DFT results

Q: What does DFT (PBEsol) give for NaO4Re [I41/a] (on the lattice of NaO4I) (remark: doubtful)?
A: The mean distance from the Re site to its 4 nearest neighbours is 1.742 Å.